Calculated properties

DFT-HSE06 gives Sn_Ga-Vac_Ga in zinc-blende gallium(III) arsenide in F-43m (charge 0, spin 1, about Cs symmetry, nucleus: As with 3 Ga at 2.44 to 2.46 Å, 3.71 Å from the atom with the most spin, mean of 2 alike) (remark: probably depends on the cell's size; rough, as it's sensitive to the k-mesh) a quadrupole coupling eQVzz/h of ⁷⁵As of 50.0 MHz and a field-gradient asymmetry η of 0.30.